Crystal & Symmetry & Case & Method & Remark & Result \\
\hline
NaHCl2 & No. 58 & +3% axial strain in the [010] direction & TASK & doubtful & me* 1.94 m0 \\
Cr4AlN3 & No. 194 & - & r2SCAN+rVV10 & - & near-Fermi-level density of states (DOS, window half-width ≈ 0.4 eV) 0.433 states/eV per atom; DOS spin polarization near EF 12.60 %; highest spin magnetic moment among all atomic sites 2.838 μB \\
Pb7Se3Te4 & No. 166 & R-3m ordering, 43% unlike pairs & MACE-MPA-0 (machine-learned potential) & - & atomic volume 33.1 A^3/atom \\
Li2ZrF6 & P-31m & - & WC & - & calculated band gap Eg 6.73 eV \\
Au2Cu & No. 63 & biaxially strained by +2% in the (001) plane & PBEsol & - & atomic volume 15.4 A^3/atom \\
Nb3V3Fe2 & No. 12 & - & r2SCAN & - & formation enthalpy 0.12 eV atom⁻¹ \\
GeH3BCl5PSi & No. 11 & pressure: 1 GPa & r2SCAN+rVV10 & doubtful & hole effective mass (harmonic mean over directions) 1.733 m0 \\
TiNi3Ge2 & No. 194 & -1.6% axial strain in the [0001] direction & r2SCAN & - & near-Fermi-level density of states (DOS, window half-width ≈ 0.4 eV) 0.666 states/eV per atom; strain energy per atom 2.230 meV atom⁻¹; stress along the uniaxial loading direction (positive for tension) -3.634 GPa \\
HfScAl & P63/mmc & - & HSE06 & - & bulk elastic modulus 94 GPa \\
GaBrI2 & No. 2 & pressure: 4 GPa & HSE06+D3 & - & calculated Eg (direct) 2.690 eV \\
V10MnCuSi4 & No. 121 & pressure: 20 GPa & BEEF-vdW & - & atomic volume 11.7 A^3/atom \\
tantalum disilicide (TaSi2) & No. 62 & - & MS0 & - & near-Fermi-level density of states (DOS, window half-width ≈ 0.4 eV) 0.404 states/eV per atom \\